Calculated properties

We ran HSE06 on r2SCAN geometries on an O atom (bonded to 2 Ga and 1 Zn at 1.80 to 2.00 Å) in melt-quenched amorphous InGaZnO4 (quench rate 3 K/ps) (pristine structure from quench run 6) (remark: such values missed their lab check; a learned potential made the glass) and found that its quadrupole coupling C_Q of ¹⁷O is 5.54 MHz.
We ran rev-vdW-DF2 on Co(iPr-amd)2 adsorbed on Si-terminated CoSi2(111) precovered with 4.0 I per nm² (1.49 nm² cell, iPr-amd: N,N'-diisopropylacetamidinate) (remark: this method missed its lab check on clean surfaces) and found that its adsorption energy (negative if bound) is -1.57 eV.
We ran RPBE//r2SCAN+rVV10 on the etch step HBr(g) → Br (on 1 Zr) + H (on 1 O) (HBr splitting its H-Br bond, starting over Zr and O) on fluorinated monoclinic ZrO2(001), with 7.5 bridging F per nm² (1.07 nm² supercell) (remark: not checked against measurements) and found that its reaction energy (from the separated reactants to the product) is -0.47 eV.
When Mn on Al's site in rhombohedral LaAlO3 in R-3c (net spin 4 μB at charge 0 and 5 μB at charge -1) is calculated with DD-r2SCAN (remark: such values missed their lab check), the vertical emission energy if radiative (electron capture at charge 0) is 0.81 eV, the vertical photoionization energy (electron release from charge -1) is 3.80 eV, the vertical emission energy if radiative (hole capture at charge -1) is 2.44 eV and the vertical photoionization energy (hole release from charge 0) is 5.44 eV.
When gaseous BMe2(OtBu) (name: (tert-butoxy)dimethylborane) is calculated with binary-encounter-Bethe (BEB) theory on G0W0 levels//ωB97X-D3(BJ) (remark: not checked against measurements), the electron-impact ionization rate coefficient (Maxwellian electrons, kT = 2 eV) is 3e-16 m³/s, the electron-impact ionization rate coefficient (Maxwellian electrons, kT = 3 eV) is 3.1e-15 m³/s, the electron-impact ionization rate coefficient (Maxwellian electrons, kT = 5 eV) is 2.4e-14 m³/s and the electron-impact ionization rate coefficient (Maxwellian electrons, kT = 10 eV) is 1.4e-13 m³/s.
When the initial complex formed between Al(CH3)2F and HF in the gas phase before protolytic cleavage to Al(CH3)F2 and CH4 (total electron spin 0) is calculated with ωB97X-D3(BJ), the entropy at 298 K and 1 bar relative to the separated reactants is -135.5 J/(mol K) and the total Hirshfeld charge on the first reactant's atoms is -0.12 e.
When an O vacancy with added NH near the interface of SiO2 on the polar faces of 4H-SiC (model 3) (0.8 Å into the amorphous SiO2 from interface 1, the Si face (0001) of 4H-SiC against SiO2) is calculated with HISS (remark: one site in one model; shallow levels aren't counted), the stable charge across the gap of 4H-SiC is 0.00 e.
We ran ωB97M-V//ωB97X-D3(BJ) on the vapor-phase ligand metathesis of TiBr4 with Ga(CH3)3 giving Ti(CH3)Br3 and Ga(CH3)2Br (remark: not checked against measurements) and found that its transition-state enthalpy at 298 K (relative to the separated reactants, singlet path, step 1 of 2) is 5.4 kJ/mol.
When Bi diffusion by exchange with a vacancy in cubic RhAl in Pm-3m (Al-site substitutional–vacancy pair, vacancy also on the Al site) is calculated with optB86b-vdW on r2SCAN geometries (remark: not checked against measurements), the solute-vacancy binding energy (positive if they attract) is 0.78 eV.
We ran RPBE on r2SCAN+rVV10 geometries on the short-circuited Ru(0001)/Pca2_1-Hf0.5Zr0.5O2(111)/Ru(0001) heterostructure (N = 6 cation planes, ordered solid solution, hcp Ru coherently strained to the film, abrupt single-domain slab, P measured from cubic Fm-3m fluorite, one monolayer of Nb in place of the top electrode's first plane, polarized toward the top interface) (remark: not checked against measurements; the film became distorted at an interface) and found that its out-of-plane electric field in the film (negative if it opposes the polarization) is -3.4 MV/cm.
When a nearest-neighbor Cl_C–H_i pair in 4H-SiC in P63mc (C(h) site, total magnetization 0 μ_B (q = 0) and 1 μ_B (q = -1)) is calculated with r2SCAN meta-GGA (remark: a lower electronic state was found; depends on the cell's size; such values missed their lab check), the emission width at 0 K (hole capture at charge -1) is 0.36 eV.
We ran r2SCAN+rVV10 on Al0.67Sc0.33N:Y (16.7 cat%), layered hexagonal structure with the layers fixed flat (pinned to the wurtzite polymorph's (0001) surface mesh, biaxial in-plane strain of -1%, cation disorder from a single Al24Sc16Y8N48 SQS) and found that its volume per cation site is 22.95 Å³, its c/a ratio is 1.385 and its mean in-plane stress (positive if tensile) is -20.0 GPa.
When a Ga atom (bonded to 5 O; 2.82 Å from the defect) at an O vacancy holding one H (charge +1; as H on metal; the missing O was bonded to 1 In and 2 Ga; nearest metals In at 1.6 Å, Ga at 1.9 Å, Ga at 3.2 Å, In at 3.2 Å and Ga at 3.3 Å) in amorphous In-Ga oxide (In:Ga = 2:1) is calculated with HSE06 on r2SCAN geometries (remark: such values missed their lab check; a learned potential made the glass; includes a lasting rearrangement of the glass), the quadrupole coupling C_Q of ⁷¹Ga is 17.0 MHz.
We ran HSE06 hybrid DFT on Ga on Al's site next to a vacancy of Al in alpha-Al2O3 in R-3c (charge -1, spin 1, about C1 symmetry, nucleus: Ga with 6 O at 1.81 to 2.19 Å, part of the defect, 6.56 Å from the atom with the most spin) (remark: the isotropic part lacks core polarization) and found that its principal ⁶⁹Ga hyperfine value (smallest in size) is -1.09 MHz, its principal ⁶⁹Ga hyperfine value (middle in size) is -1.47 MHz and its principal ⁶⁹Ga hyperfine value (largest in size) is -1.59 MHz.
When a Zn atom (bonded to 4 O; 3.49 Å from the defect) at an O vacancy with one H 2.6 Å away (charge -1; as H on metal; the missing O was bonded to 1 Ga and 2 Zn; the metals nearest to the vacant site are Zn at 1.4 Å, Zn at 1.5 Å, Zn at 1.8 Å, Ga at 2.5 Å and Zn at 2.9 Å) in amorphous Ga-Zn-O with Ga:Zn = 1:5 is calculated with HSE06 on r2SCAN geometries (remark: such values missed their lab check; a learned potential made the glass; it may ionize in a larger cell; metals trap two of the electrons, and in HSE06 such forms are almost never as stable as charge +1), the quadrupole coupling C_Q of ⁶⁷Zn is -17.7 MHz.
We ran r2SCAN+rVV10 on the reaction W-O + H2O → W-OH + H-O of one molecule with one W-O bond in amorphous WO3 (at one 2.06 Å bond picked for a low transition state, with the attacked W bonded to 6 O, and the leaving O to 2 W at an angle of 105° to the bond, before the molecule comes) (remark: a learned potential made the glass; its cells are open ones, with large voids) and found that its Bader charge of the attacked W is 3.00 e and its Bader charge of the leaving O is -1.02 e.